Calculated properties

formula	space group	theory	result
BiI$_2$Br	C2/m, no. 12	r2SCAN+rVV10	electron mass within layers 0.46 m_e; electron density of states mass 0.77 m_e; effective density of conduction states at 300 K 1.7e+19 per cm³; distance to the next conduction band 0.19 eV; hole mass 0.95 m_e; hole mass within layers 1.1 m_e
Al$_5$IrNiLa	Imm2, no. 44	r²SCAN	volume 17.8 Å³ per atom